formula; symmetry; system; functional; remark; result
Cr2Pd5Pt; I4/mmm; -; MACE-MPA-0 (machine-learned potential); not the ground state; incompressibility 171 GPa
Cd3HgTe4; I-42m; Al at the Cd position (site 2 of 2), 1 in 15; DFT (LDA); doubtful: it includes the strain energy of another functional's geometry; ΔE_sub 0.37 eV
Mg3InAlO6; R3m; neutral Mg vacancy (site 3 of 3), 33-atom cell; DFT-r2SCAN; -; "average outward relaxation of the first-neighbor shell around the defect 0.202 angstrom; maximum host-atom displacement 0.312 angstrom"
CdMn2Br6; C2/m; -; DFT-HSE06; -; theoretical band gap 3.93 eV
Ti2CuSn; P4/mmm; Au at the Cu position, 1 in 8; DFT-r2SCAN; -; density of states within about 0.4 eV of the Fermi energy 0.956 states/eV per atom
MnWFeB2; Cmmm; -; DFT-r2SCAN; doubtful: it includes the strain energy of another functional's geometry; ΔEf -0.27 eV/atom
MgCdS2; P-4m2; neutral antisite Cd on the S sublattice, 32-atom cell; evGW0@r2SCAN; -; "theoretical maximum gap around the Fermi energy 2.398 eV; theoretical highest occupied to lowest unoccupied eigenvalue gap 0.918 eV"
RbNaPtAs2; C2/c; -; DFT-r2SCAN; -; "theoretical maximum gap around the Fermi energy 0.685 eV; theoretical highest occupied to lowest unoccupied eigenvalue gap 0.685 eV"